Simulation summary

Formula  System  Functional  Remark  Result
heavily silicon-doped InP (F-43m, 1.2×10²¹ dopant atoms/cm³ on 6.25% of the indium sites)  without spin-orbit coupling, r2SCAN+rVV10 cell size and shape kept as before doping, periodically spaced neutral dopants  r2SCAN  not checked against measurements  n/ND 1
the gas-phase dissociative ionization e⁻ + SiF2(NHMe) → SiF2 + NHMe⁺ (rearranged) + 2 e⁻  -  ωB97M-V//ωB97X-D3(BJ)  not checked against measurements  thermodynamic energy threshold E_thr at 0 K 8.04 eV